Computed values

When a capacitor at V = 0 (film: wurtzite Al0.67Sc0.33N (0001), both electrodes: TiN (111) with Ti termination) (8 cation planes thick, ordered alloy with zigzag chains of the rarer cation, rock-salt TiN strained to fit the film, abrupt single-domain model, with 1 N removed and 1 O added for each outermost cation at its top interface, polarized away from the top interface) is calculated with RPBE on r2SCAN+rVV10 geometries (remark: not checked against measurements; the electrode is strained by up to 5.6%; includes any change in the interface's reconstruction), the change in total energy upon N replacement at the stoichiometric interface, relative to N2 and O2 at 0 K, uncorrected is -1.85 eV per N replaced.